DFT results

With r2SCAN on r2SCAN+rVV10 geometries, we obtain for a surface O atom (bonded to Si, and to Ta of the adsorbate; 1.1 Å below the adsorbate-free surface's top heavy atom) beside reacted TaCl5 (inserted into a surface Si-O bond) on dried a-SiO₂ slab with a free OH coverage of 1.4 nm⁻² and strained Si exposed at the surface (coverage 0.69 per nm²) (remark: one small patch, and a learned potential made the glass; the surface is metastable, as it has a lower form; other products may be lower) a ground-state partial charge on O from Bader analysis of -1.38 e and a Q_Bader of O (final state, incl. core-hole charge) of -0.83 e.
Calculations on the (V_In–N_O) defect complex in IGZO (space group P2/m, #10) (Ga and Zn ordered in rows, charge +2, on the In site with 6 O at 2.15 to 2.21 Å and the O site with 1 Ga at 1.94 Å and 3 In at 2.21 to 2.23 Å) with r2SCAN yield a net atomic charge from Bader analysis for one O atom 1.5 Å from the center of the defect of -0.69 e, a net atomic charge from Bader analysis for one O atom 1.9 Å from the center of the defect of -0.72 e, a net atomic charge from Bader analysis for one O atom 2.7 Å from the center of the defect of -1.26 e, an average partial charge from Bader analysis of 2 oxygen atoms 2.8 Å away from the defect center of -1.25 e, a net atomic charge from Bader analysis for one In atom 2.8 Å from the center of the defect of 1.91 e and a net atomic charge from Bader analysis for one Ga atom 3.0 Å from the center of the defect of 1.88 e.
With r2SCAN on r2SCAN+rVV10 geometries, we obtain for an O atom (bonded to H and C, and to Hf of the surface; donating an H bond to O) of intact adsorbed MeOH on pristine (-111) facet of m-HfO₂ (coverage 0.76 per nm²) a ground-state partial charge on O from Bader analysis of -1.27 e, a Q_Bader of O (final state, incl. core-hole charge) of -0.76 e and an increase in the adsorbate's Bader electron population with the core hole (an overestimate of the charge transfer) of 0.23.
Calculations on a surface O atom (bonded to H and Al, and to Ti of the adsorbate; donating 2 H bonds to O; 0.2 Å above the adsorbate-free surface's top heavy atom) beside intact adsorbed TiF4 on hydroxylated α-Al₂O₃(0001) surface with 15.3 bridging OH groups per nm² (coverage 0.73 per nm²) with r2SCAN on r2SCAN+rVV10 geometries yield a ground-state partial charge on O from Bader analysis of -1.40 e and a Q_Bader of O (final state, incl. core-hole charge) of -0.89 e.
With r2SCAN, we obtain for interstitial O in monoclinic ZrO2 (space group P21/c) (charge +2) a net atomic charge from Bader analysis for one O atom 0.0 Å from the center of the defect of -0.16 e, an average partial charge from Bader analysis of 2 oxygen atoms 1.5 Å away from the defect center of -0.70 e, a net atomic charge from Bader analysis for one Zr atom 2.3 Å from the center of the defect of 2.63 e, an average partial charge from Bader analysis of 2 oxygen atoms 2.4 Å away from the defect center of -1.27 e, a net atomic charge from Bader analysis for one Zr atom 2.6 Å from the center of the defect of 2.68 e and a net atomic charge from Bader analysis for one O atom 2.7 Å from the center of the defect of -1.35 e.
With r2SCAN on r2SCAN+rVV10 geometries, we obtain for an O atom (in Cl2OW; bonded to W, and to Si of the surface) of reacted WOCl4 (split into Cl2OW (on Si) and 2 × Cl (on Si)) on bare Si(100), with buckled dimers (p(2×2)) (coverage 0.85 per nm²) (remark: other products may be lower) a ground-state partial charge on O from Bader analysis of -1.28 e.
Calculations on a surface O atom (bonded to 3 In, and to Hf of the adsorbate; 0.3 Å below the adsorbate-free surface's top heavy atom) beside the adsorbed product of the step O-H* + Hf(NMe2)4 → O-Hf(NMe2)3* + HNMe2 on hydroxylated (111) surface of bixbyite-type In₂O₃ with a bridging OH coverage of 3.4 nm⁻² (coverage 0.56 per nm²) with r2SCAN on r2SCAN+rVV10 geometries (remark: the product may have lower forms) yield a ground-state partial charge on O from Bader analysis of -1.31 e and a Q_Bader of O (final state, incl. core-hole charge) of -0.82 e.